Calculated properties

## m-HfO$_{2}$ ($\bar{1}$11) slab in vacuum (P21/c, 6 cation layers), bare, doped with 1 Ce for Hf per 44 Å² cell, dopants in the second cation layer
one-shot HSE06 on r2SCAN+rVV10 orbitals and geometries results
remark: the same calculation in r2SCAN+rVV10 missed its lab check
segregation energy from the film's middle (negative if favorable): -0.043 eV per Ce